## CsIn2TiBr6 (Cm)
r²SCAN+U+rVV10 results
volume: 33 A^3/atom

## CoIr2 (I4/mmm)
r²SCAN results
volume: 13 A^3/atom